r²SCAN+rVV10 predicts that rock-salt MgO with 1 B for Mg and 1 N for O in 16 formula units (lowest arrangement found, stress-free, space group Cm) (remark: not checked against measurements) has a mean Mg–X distance (X = bonded atom) of 2.091 Å, a shortest Mg bond length of 1.956 Å, an effective coordination number (ECN) of magnesium of 5.7, a Δr_max(Mg) from the ideal site of 0.17 Å, a mean B–X distance (X = bonded atom) of 1.447 Å and a shortest B bond length of 1.411 Å.